Calculated properties

According to HSE, a V_O–S complex near the o-Hf<sub>0.5</sub>Zr<sub>0.5</sub>O<sub>2</sub>(100)/a-SiO<sub>2</sub> interface (depth into orthorhombic Hf<sub>0.5</sub>Zr<sub>0.5</sub>O<sub>2</sub> from interface 1: 0.7 Å) (remark: one site in one model; a metastable level; includes a wider rearrangement of the stack; this method missed its lab check) has a transition level above valence band of orthorhombic Hf0.5Zr0.5O2 (+4/+3) of 2.13 eV and a transition level above valence band of orthorhombic Hf0.5Zr0.5O2 (+3/+2) of 1.43 eV.
According to rev-vdW-DF2, SiBr<sub>2</sub>N(CH<sub>3</sub>)<sub>2</sub>* → SiBrN(CH<sub>3</sub>)<sub>2</sub>* + Br* on the Sc/Si-terminated ScSi(010) surface (lattice constants c < a < b) (remark: a reactant or product has no intact minimum; further bonds break past the saddle) has a Si-Br distance in the transition state (breaking bond) of 2.86 Å, a magnitude of the transition state's imaginary frequency (rigid slab) of 76 cm-1, a net Bader charge on the adsorbate in the transition state of -1.02 e and a zero-point correction to the forward barrier of -0.02 eV.
According to ωB97M-V//r2SCAN+rVV10, the reaction In(dmae)* + F* + Hdmae(g) → In(dmae)2* + HF(g) (dmae = 2-dimethylaminoethoxide) at a top In atom (originally bonded to 6 F) on (01-12) surface of InF<sub>3</sub> (A = 1.17 nm² per surface cell) (remark: not checked against measurements) has a reaction energy of the ligand's uptake of -0.57 eV.
At the r2SCAN with half a core hole level, an O atom (neighbours Ga at 1.82 Å (which has 4 O), Zn at 1.89 Å (3 O), Ga at 1.89 Å (4 O); 2.89 Å from the defect) at an O vacancy (charge +2; the missing O was bonded to 2 Ga and 2 Zn; nearest metals Ga at 1.9 Å, Zn at 2.2 Å, Zn at 2.3 Å, Ga at 3.3 Å and Zn at 3.6 Å) in amorphous oxide of Ga and Zn in the atomic ratio 1:1 (smeared by 1 eV, energy axis anchored to the peak position measured for ZnO) (remark: such values missed their lab check; a learned potential made the glass; includes a lasting rearrangement of the glass) shows an onset of the O K-edge absorption (where the cross-section reaches 0.25 Mb) of 532.40 eV, a centroid of the O K-edge absorption (over 528 to 548 eV) of 539.22 eV and a peak energy of the O K-edge absorption (the only peak) of 537.2 eV.
At the HSE06 on r2SCAN geometries level, ZnSe (F-43m) with Na on 6.25% of the Zn sites (1.4×10²¹ cm⁻³) (periodic array of neutral dopants, at the undoped r2SCAN lattice, no spin-orbit coupling) (remark: not checked against measurements) shows a dopant scattering potential for holes (rms matrix element times cell volume, between states 0.78 Å⁻¹ apart and 0.21 eV from the band edge) of 54 eV Å³.
According to r2SCAN+rVV10, Ca,O-codoped wurtzite AlN with 2.08% of the cation sites occupied by Ca and 2.08% of the anion sites by O (0 GPa, one Al<sub>47</sub>CaN<sub>47</sub>O quasirandom supercell, spatially uniform +P to −P switching through P6_3/mmc) has a volume per cation site (at the transition state) of 19.79 Å³, a c/a ratio (at the transition state) of 1.297 and a calculated band gap (at the transition state) of 3.80 eV.
According to LAK on r2SCAN geometries, an H atom (neighbours Ga at 1.54 Å (which has 3 O); nearest O at 2.31 and 2.63 Å) at an O vacancy with one H 2.0 Å away (charge -1; as H on metal; the missing O was bonded to 1 In and 2 Ga; the metals nearest to the vacant site are Ga at 1.5 Å, In at 1.6 Å, Ga at 2.3 Å, Ga at 3.3 Å and Zn at 3.6 Å) in amorphous 1:4:1 indium-gallium-zinc oxide (remark: such values missed their lab check, which had only other elements; a learned potential made the glass; metals trap two of the electrons, and in HSE06 such forms are almost never as stable as charge +1) has a quadrupole coupling C_Q of ²H of 0.083 MHz and a field-gradient asymmetry η of 0.08.
At the HSE level, a Ga–F defect pair (Ga<sub>Zr</sub>–F<sub>i</sub>) in monoclinic zirconia (most stable geometry for each charge state) (remark: not checked against measurements) shows a relaxation volume (charge -2, Fermi level at the valence band top) of -2.9 Å³, a relaxation volume (charge -2, Fermi level at the conduction band bottom) of -1.7 Å³, a slope of the formation energy with tensile biaxial strain in the (001) plane (charge -2, Fermi level at the valence band top) of 54 meV/% and a slope of the formation energy with tensile strain under uniaxial stress along [100] (charge -2, Fermi level at the valence band top) of 61 meV/%.
At the r²SCAN level, an O atom (bonded to 1 In and 2 Ga; 2.69 Å from the defect) at an O vacancy holding one H (charge +1; as H on metal; the missing O was bonded to 2 Ga and 1 Zn; nearest metals Ga at 1.7 Å, Zn at 2.2 Å, Ga at 2.2 Å, Zn at 2.8 Å and Ga at 3.2 Å) in amorphous 2:3:1 indium-gallium-zinc oxide (remark: such values missed their lab check; a learned potential made the glass; includes a lasting rearrangement of the glass) shows a quadrupole coupling C_Q of ¹⁷O of 5.39 MHz and a field-gradient asymmetry η of 0.69.
According to r2SCAN+rVV10 on r2SCAN geometries, an additional cadmium atom in the amorphous InGaZnO<sub>4</sub> matrix (charge state +2, averaged over cells) (remark: not checked against measurements; a learned potential made the glass; a lower path may be missing; the glass settles at the lowest site, which raises the barrier) has a barrier to migrate 10 Å from its lowest site of 2.31 eV.
According to G0W0@ωB97X-D3(BJ)//ωB97X-D3(BJ), gaseous Al(EtCp) (name: (ethylcyclopentadienyl)aluminium) (remark: not checked against measurements) has a binding energy of occupied level 2 (counted from the highest, with levels of like energy grouped) of 9.0 eV, a binding energy of occupied level 3 (counted from the highest, with levels of like energy grouped) of 9.2 eV, a binding energy of occupied level 4 (counted from the highest, with levels of like energy grouped) of 12.4 eV, a binding energy of occupied level 5 (counted from the highest, with levels of like energy grouped) of 12.9 eV, a binding energy of occupied level 6 (counted from the highest, with levels of like energy grouped) of 13.4 eV and a binding energy of occupied level 7 (counted from the highest, with levels of like energy grouped) of 13.9 eV.
At the ωB97X-D3(BJ) level, V(N(CH<sub>3</sub>)<sub>2</sub>)4 + H → V(CH<sub>3</sub>NCH<sub>2</sub>)(N(CH<sub>3</sub>)<sub>2</sub>)3 + H<sub>2</sub> (gas-phase abstraction) shows an activation entropy at 298 K and 1 bar (from separated reactants, triplet path) of -83.1 J/(mol K) and a zero-point contribution to the activation enthalpy (from separated reactants, triplet path) of -5.3 kJ/mol.
At the LC-ωPBE-D3(BJ)/SMD//B3LYP-D4 level, NH<sub>2</sub>O⁻-induced splitting of Ge(SiH<sub>3</sub>)<sub>2</sub>(OH)-SiH<sub>3</sub> (SiGe model cluster) at its Ge–Si bond under aqueous conditions (3 additional explicit H₂O, etchant at 1 mol L⁻¹, associative reaction path) (remark: this method missed its lab check) shows a Gibbs energy of the reactant complex relative to the separated reactants (25 °C) of 0.9 kJ/mol, a Gibbs energy of the first transition state relative to the separated reactants (Ge-O forms and H transfer, 25 °C) of 18.2 kJ/mol, a Gibbs energy of the first intermediate relative to the separated reactants (adduct, 25 °C) of 16.0 kJ/mol, a Gibbs energy of the second intermediate relative to the separated reactants (with the bond broken and a new group on the center, 25 °C) of 91.9 kJ/mol, a Gibbs energy of the third transition state relative to the separated reactants (H transfer, 25 °C) of 98.1 kJ/mol and a Gibbs energy of the product complex relative to the separated reactants (25 °C) of 4.7 kJ/mol.
According to RPBE on r2SCAN geometries, a Si dopant on an Al site (SiAl) in AlTa<sub>2</sub>C [P6<sub>3</sub>/mmc, no. 194] (remark: not checked against measurements) has a solution energy (against bulk Si and bulk Al) of 0.27 eV.
At the r2SCAN on HSE06 geometries level, a Re dopant on a Ga site (ReGa) in β-gallium oxide [C2/m, no. 12] (charge +2, spin 1, on the Ga site with 6 O at a mean 2.00 Å, about C1 symmetry, nucleus: Re with 6 O at 1.88 to 2.05 Å, part of the defect and with the most spin) shows a net spin on the atom (in its Voronoi cell) of 1.467 electrons.
At the optB88-vdW//rev-vdW-DF2 level, H loss from SiH<sub>3</sub>Cl* to give SiH<sub>2</sub>Cl* and H* on the Si-terminated (110) facet of Mo<sub>3</sub>Si already carrying 8.9 Si adatoms per nm² (lateral cell area: 1.35 nm²) (remark: the same calculation in rev-vdW-DF2 missed its lab check on clean surfaces' barriers; it binds differently on the clean surface) shows an energy of the transition state less that on the clean surface, both relative to the gas of 1.33 eV.
According to r2SCAN+rVV10, the band of the bend of CH bonded to two C and Ru (mixed with the C-C stretch of CH bonded to two C and Ru; the 5th highest in wavenumber of 7 such; 7 modes per cell) at the reacting site after the step RuCp2 → C10H9Ru* + H* (RuCp2 dissociates at a C-H bond of a ring) on Ir(111) with 0.25 ML of O in fcc hollows, (2×2) (A<sub>cell</sub> = 1.0 nm²) (remark: not checked against measurements; the product may have lower forms) has an infrared intensity (per cell, field normal to the surface) of 4.3 km/mol.
At the HSE06 on r2SCAN geometries level, an O atom (neighbours Ga at 1.85 Å (which has 4 O), Zn at 2.08 Å (4 O), Zn at 2.15 Å (4 O), In at 2.17 Å (6 O); 2.29 Å from the defect) at an O vacancy holding one H (charge +1; as H on metal; the missing O was bonded to 1 Ga and 2 Zn; nearest metals Ga at 1.8 Å, Zn at 1.9 Å, Zn at 2.1 Å, Zn at 2.9 Å and Ga at 3.3 Å) in amorphous 2:1:3 indium-gallium-zinc oxide (remark: such values missed their lab check; a learned potential made the glass; the sign means little, as η is near 1) shows a quadrupole coupling C_Q of ¹⁷O of 3.13 MHz and a field-gradient asymmetry η of 0.88.
According to DD-PBE0 on HSE06 geometries, B on Si's site next to O on N's site in Si2N2O [Cmc21] (charge +1, spin 1/2, about C1 symmetry, nucleus: Si with 1 O at 1.60 Å and 3 N at 1.69 to 1.82 Å, 1.82 Å from the atom with the most spin) (remark: the isotropic part lacks core polarization) has an isotropic ²⁹Si hyperfine coupling a of 25.7 MHz and an axial ²⁹Si hyperfine coupling b (A∥ = a + 2b) of 0.33 MHz.
According to HSE06 ΔSCF on r2SCAN+rVV10 geometries, a Si atom (in Cl3Si; bonded to 3 Cl, and to Hf of the surface) of the adsorbed product of the step SiCl3* → SiCl2* + Cl* (earlier: Si2Cl6 dissociates at its bond to SiCl3; SiCl3 = trichlorosilyl) on clean m-HfO<sub>2</sub>(-111) (adsorbed at a surface density of 0.76 × 10¹⁴ per cm²) (remark: not checked against measurements; the product may have lower forms) has a core-level Si 2p3/2 binding-energy shift (relative to Si bonded to 3 Cl and Si in gaseous Si2Cl6) of -2.33 eV.
According to TASK on r2SCAN geometries, heavily doped InSb (F-43m) with 1.56% substitution of Sb by Si ([Si] = 2.3×10²⁰ cm⁻³) (neutral dopants in a periodic supercell, lattice constants fixed at the undoped r2SCAN+rVV10 values, without SOC) (remark: the same calculation in HSE06 missed its lab check) has a rise of the absorption edge (undoped host with as many holes in rigid bands) of 0.271 eV, an optical effective mass (undoped host with as many holes in rigid bands) of 0.352 m_e and a unscreened plasma energy (undoped host with as many holes in rigid bands) of 0.939 eV.
According to HSE, an O vacancy with added NH near the interface of HfO2/SiO2 on Si(001) (model 2) (top interface SiO<sub>2</sub>/Si(001), no. 1, 0.0 Å on the Si side) (remark: one site in one model) has a net spin moment (charge state 0) of 0.00 μB.
According to HSE, Ga on Si's site next to N on O's site in α-quartz SiO2 [P3221] (in its lowest form at each charge) (remark: the supercell may bias an open shell's anisotropy; not checked against measurements) has a lowest principal value of the elastic dipole (positive if it expands the crystal) (charge 0) of -0.2 eV, a middle principal value of the elastic dipole (positive if it expands the crystal) (charge 0) of 2.2 eV and a highest principal value of the elastic dipole (positive if it expands the crystal) (charge 0) of 7.0 eV.
At the HSE level, a Si atom (bonded to 4 O at 1.59 to 1.71 Å; 2.1 Å from the defect's centre; 1.6 Å into the amorphous SiO2 from the interface) at an O vacancy (charge +2; 0.3 Å into the amorphous ZrO2 from the interface) in a stack of amorphous SiO<sub>2</sub> capped with amorphous ZrO<sub>2</sub> (remark: one small model of the interface; includes a wider rearrangement of the stack; atoms move off their sites) shows an intrinsic-atomic-orbital (IAO) charge of Si (ground state) of 1.80 e.
At the ωB97M-V/SMD//B3LYP-D4 level, transition state 1 in the aqueous-phase In–O scission of the In<sub>2</sub>O<sub>3</sub> model cluster InF<sub>2</sub>(H<sub>2</sub>O)-OIn(OH)<sub>2</sub>(H<sub>2</sub>O) by HF (3 further explicit waters, etchant at 1 mol/L, a path on which the metal first binds the new group; at this point: In-F forms) shows a In-O Wiberg bond order (bond to the leaving group) of 0.38 and a In-F Wiberg bond order (forming bond) of 0.11.
At the r2SCAN+rVV10 with HSE06 band edges level, a Sn dopant on a Cd site (SnCd) in ordered Mg<sub>0.75</sub>Cd<sub>0.25</sub>Te [P-43m, no. 215] (ordered phase of the alloy) shows a highest stable charge of 2 e and a lowest stable charge of 0.00 e.
At the HISS level, an O vacancy with extra N near the As-terminated GaAs(001)/Al<sub>2</sub>O<sub>3</sub> interface (interface 1 (upper GaAs(001), As-terminated, against Al<sub>2</sub>O<sub>3</sub>) + 1.8 Å into a-Al<sub>2</sub>O<sub>3</sub>) (remark: one site in one model; not checked against measurements) shows a passivation reaction energy (negative if exothermic) exchanging atoms with N2 molecules (Fermi level at mid-gap of GaAs) of -4.02 eV and a passivation reaction energy (negative if exothermic) from NH3, releasing 3/2 H2 (Fermi level at mid-gap of GaAs) of -2.79 eV.
At the r²SCAN level, an O atom (bonded to 4 In at 2.11 to 2.39 Å) in amorphous 5:1:6 indium-gallium-zinc oxide (quenched structure 6, no defects) (remark: such values missed their lab check; a learned potential made the glass) shows a quadrupole coupling C_Q of ¹⁷O of -3.40 MHz and a field-gradient asymmetry η of 0.45.
At the r2SCAN-D4/SMD//B3LYP-D4 with no outer waters level, the conversion of [TiO(H<sub>2</sub>O)<sub>5</sub>]²⁺ to [Ti(C<sub>6</sub>H<sub>5</sub>O<sub>3</sub>)(OH)(H<sub>2</sub>O)<sub>3</sub>]²⁺ in water with uptake of one C<sub>6</sub>H<sub>6</sub>O<sub>3</sub> and loss of 2 H<sub>2</sub>O (ligand, in any protonation state: maltolate) (remark: not checked against measurements, and ωB97M-V/SMD's mean absolute error on binding constants is 9.3 log units) shows a log10 of the equilibrium constant at 25 °C of 6.4.
At the binary-encounter-Bethe (BEB) theory on G0W0 levels//ωB97X-D3(BJ) level, gaseous InCl2(NMe2) (name: dichloro(dimethylamido)indium) (remark: not checked against measurements) shows a total electron-impact ionization cross section at 70 eV of 19.1 Å², a total electron-impact ionization cross section at 100 eV of 18.6 Å², a total electron-impact ionization cross section at 200 eV of 14.8 Å², a total electron-impact ionization cross section at 500 eV of 8.82 Å² and a total electron-impact ionization cross section at 1000 eV of 5.38 Å².
According to RPBE//rev-vdW-DF2, an adlayer of atomic O on Rh(100) (1.16 nm² cell) (remark: the surface itself rearranges; may be far too high, as forms that rebuild the surface were set aside) has a mean formation energy per adsorbate (13.8 per nm², against O2(g)) of -1.03 eV, a mean formation energy per adsorbate (16.3 per nm², against O2(g)) of -0.86 eV and a mean formation energy per adsorbate (17.2 per nm², against O2(g)) of -0.74 eV.
At the rev-vdW-DF2 level, CH3C(CH)CH2 adsorbed on Al/Cu-terminated η2-CuAl(001) (axes b < c < a) shows a shortest bond from adsorbate C to surface Al of 2.03 Å and a longest C-C bond length within the adsorbate of 1.50 Å.